| compound | symmetry | method | result |
|---|---|---|---|
| SrPdSn | P-62m | r2SCAN | interband ε2 (0.5 eV) 22; interband ε2 (0.75 eV) 35; interband ε2 (1 eV) 33; interband ε2 (1.25 eV) 20; interband ε2 (1.5 eV) 17; interband ε2 (2 eV) 17 |
| ordered ZrFeRhGa$_{0.5}$Al$_{0.5}$ | P$\bar{4}$m2 | r2SCAN | interband ε2 (3 eV) 19; interband ε2 (5 eV) 12 |
| Ba₃AuN | P2₁/m, no. 11 | r²SCAN+rVV10 | interband ε2 (3 eV) 4.1; interband ε2 (5 eV) 4.6 |
| YScCu$_2$ | P4/mmm | r2SCAN | interband ε2 (3 eV) 7.2; interband ε2 (5 eV) 8.5 |
| HfTi$_2$TaN$_4$ | P2/m | r2SCAN | interband ε2 (0.5 eV) 66; interband ε2 (0.75 eV) 17; interband ε2 (1 eV) 8.2; interband ε2 (1.25 eV) 5.8; interband ε2 (1.5 eV) 4.7; interband ε2 (2 eV) 2.6 |
| Au2InAl | P21/m | r2SCAN | interband ε2 (3 eV) 9.6; interband ε2 (5 eV) 3.8 |
| Mg$_3$Ga$_3$Sn | P6$_3$/m | r2SCAN | interband ε2 (3 eV) 9.3; interband ε2 (5 eV) 1.9 |
| ZrPd$_4$Pt$_3$ | Immm | r2SCAN | interband ε2 (3 eV) 16; interband ε2 (5 eV) 7.7 |
| Sr$_2$Au$_3$ZnSn$_4$ | P$\bar{4}$m2 | r2SCAN | interband ε2 (0.5 eV) 70; interband ε2 (0.75 eV) 29; interband ε2 (1 eV) 16; interband ε2 (1.25 eV) 15; interband ε2 (1.5 eV) 14; interband ε2 (2 eV) 16 |
| Pd$_2$Pt$_8$In | C2/m | r2SCAN | interband ε2 (3 eV) 11; interband ε2 (5 eV) 4.6 |
| CuPdSe$_3$ | P2$_1$/m | r2SCAN | interband ε2 (3 eV) 7.6; interband ε2 (5 eV) 4.5 |
| TaPd4Au4 | I4/mmm | r2SCAN | interband ε2 (3 eV) 19; interband ε2 (5 eV) 6.0 |